BGa2Sb3 [P3m1, no. 156]
functional: DFT-PBEsol
average volume per atom: 24.9 Å³ per atom

Cs2S4SnTh [P2/m, no. 10]
functional: DFT-HSE06
calculated band-gap energy: 1.90 eV

FeGeMn2 [P4/mmm, no. 123]
functional: DFT-PBEsol
remark: without LO-TO splitting
ω_max(Γ): 322 cm^-1

LaSi2Y [Amm2, no. 38], lattice fixed to that of CaLaSi2
functional: DFT-PBEsol
λe-ph: 0.337
electron mean free path at 300 K: 4.774 nm

WP [P-6m2]
functional: DFT-PBEsol
basal-plane ρλ: 11.90 10⁻¹⁶ Ω m²
ρλ along the c-axis: 8.085 10⁻¹⁶ Ω m²
relative energy E_rel (reference: Pnma structure): -25.48 meV/atom

ordered Rb1.25Na0.75S [Pm, no. 6]
functional: DFT-r2SCAN
lowest zone-centre optic mode frequency (negative when imaginary): 48.01 cm^-1
relative permittivity εr (electronic contribution, averaged over directions): 3.330
zero-frequency electronic refractive index (directional average): 1.825

Zr2As [I4/mmm], on the lattice of Ti2As
functional: DFT-HSE06
remark: without LO-TO splitting
ω_max(Γ): 342 cm^-1

ordered InSe0.75S0.25 [R3m, no. 160], uniaxial strain ε = +1% along [11-20]
functional: HSE06+D3(BJ)
average volume per atom: 27.5 Å³ per atom